r²SCAN+rVV10 run on amorphous SiO2 slab bearing 4.1 OH per square nanometer of surface, band of the C-H stretch of CH bonded to two C (5 modes per cell) at the reacting site after the step O-H* + SiPh(OMe)3 → O-SiPh(OMe)2* + MeOH, 1.5 nm² cell (remark: one small patch, and a learned potential made the glass; the product may have lower forms) finished: average length of the stretching bonds = 1.086 Å, k∥ (Cartesian, interatomic, along the bond) = 32.0 eV/Å²
PBEsol run on Si(100)-(2×1), with one H on each dimer atom, band of the symmetric C-H stretch of CH3 bonded to C (3 modes per cell) at the reacting site after the step Si-H* + Hf(NEtMe)4 → Si-Hf(NEtMe)3* + HNEtMe, 1.2 nm² cell (remark: the product may have lower forms) finished: average length of the stretching bonds = 1.103 Å
rev-vdW-DF2 run on (0001) face of beta-Si3N4 carrying 6.0 OH sites and 6.0 NH sites per nm², band of the N-H stretch of hydrogen-bonded NH bonded to two Si (9 modes per cell), 1.5 nm² cell finished: average length of the stretching bonds = 1.032 Å